Within DFT (LDA), AlNi in C2/m is found to have a density of states within about 0.2 eV of the Fermi energy of 0.398 states/eV per atom.
magnesium tin bromide (MgSnBr6) in P312, No. 149 was studied in DFT-PBEsol (remark: without LO-TO splitting), where its ω_max(Γ) equals 212 cm⁻¹.
Within DFT-r2SCAN, RuCu3Al3 intermetallic in R3m, No. 160 is found to have a V/N of 13.4 Å³/atom.
strontium yttrium selenide (SrY2Se4) in P2/m, No. 10 was studied in DFT-PBEsol (remark: without LO-TO splitting), where its ω_max(Γ) equals 218 cm⁻¹.
AgSbS2 in P4mm was studied in MACE-MPA-0 (machine-learned potential) (remark: without LO-TO splitting), where its ω_max(Γ) equals 317 cm⁻¹.
Within HSE03, ruthenium iridium palladium germanide (Ru4IrPdGe2) in P-4m2, No. 115 is found to have a V/N of 13.7 Å³/atom.
Sn4Te3SeH4I4 in R3m, No. 160 was studied in r2SCAN+rVV10, where its formation energy per atom equals -0.01 eV/atom.
copper aluminum selenide (CuAlSe2) in P42/m, No. 84 was studied in PBEsol+D3, where its effective mass of electrons equals 0.53 m₀.
Within HSE06+D3, Zr2Sn3SSe9 in P3m1, No. 156 (uniaxial ε_[11-20] = +3%, ε⊥ = 0) is found to have a theoretical min. direct gap of 1.657 eV, an E_strained − E_unstrained of 7.530 meV per atom and a σ (uniaxial, tension positive) of 3.017 GPa.
magnesium hafnium boride (MgHf2B6) in P6/mmm, No. 191 (constrained to the MgTi2B6 lattice) was studied in DFT-r2SCAN, where its B0 equals 329 GPa.
SnMg2F6 in P-62m (-0.5% uniaxial strain along [0001]) was studied in DFT (LDA), where its V/N equals 12.9 Å³/atom.
Within DFT-PBEsol, magnesium yttrium sulfide (MgY2S3) in P-3m1, No. 164 is found to have a formation energy per atom of -1.91 eV/atom.